PbCO3 in Pmmn
functional: r²SCAN+rVV10
longest C–X distance (X = first-shell neighbor): 1.303 Å

C6H6N2O2Te in P-1
functional: r²SCAN+D3(BJ)
longest C–X distance (X = first-shell neighbor): 1.466 Å

Ge2Sn3C3 in Pm, uniaxial [100] strain of -0.75%
functional: r²SCAN
longest C–X distance (X = first-shell neighbor): 2.248 Å
average transverse strain: 0.216 %

CSe2 in Cmce, at 6 gigapascals
functional: r²SCAN+rVV10
longest C–X distance (X = first-shell neighbor): 1.691 Å
volume strain ε_V: -26.05 %

C26H18N4Ni in Cmc2_1, at 4.5 gigapascals
functional: r²SCAN+rVV10
longest C–X distance (X = first-shell neighbor): 1.426 Å
volume strain ε_V: -14.95 %

C6H4ClNO2 in P-1, at 4.5 gigapascals
functional: HSE06+D3
longest C–X distance (X = first-shell neighbor): 1.463 Å
volume strain ε_V: -17.70 %

C2H8N2 in P2_1/c, at 4 gigapascals
functional: HSE06+D3
longest C–X distance (X = first-shell neighbor): 1.092 Å
volume strain ε_V: -16.65 %

orthorhombic AgCNS in Pnnm, uniaxial [001] strain of +2%
functional: r²SCAN
longest C–X distance (X = first-shell neighbor): 1.172 Å
average transverse strain: -0.541 %